| Crystal | Space group | Theory | Electronic DOS in a window of about ±0.4 eV centered on the Fermi energy [states/eV per atom] |
|---|---|---|---|
| monoclinic NiIr2Si2 | C2/m | LDA | 0.455 |